Calculated properties

Within r2SCAN ΔSCF on r2SCAN+rVV10 geometries, a surface Mo atom (bonded to 10 Mo, and to C of the adsorbate; level with the adsorbate-free surface's top heavy atom; one of 3 alike) beside the adsorbed product of the step NMe2* → NMe* + CH3* (earlier: NMe2 is adsorbed alone) on clean (110) surface of molybdenum (areal coverage of 0.89 per square nanometer) (remark: its lab check passed, but had no case like this; the product may have lower forms) is found to have an EB(Mo 3d5/2) (EF = 0, calibrated to one experimental line) of 227.75 eV, a XPS chemical shift of Mo 3d5/2 from the substrate component of -0.14 eV, an initial-state contribution to the Mo 3d5/2 core-level shift relative to the substrate peak of -0.02 eV and a Mo 3d5/2 XPS shift due to final-state effects, measured from the substrate's own peak of -0.12 eV.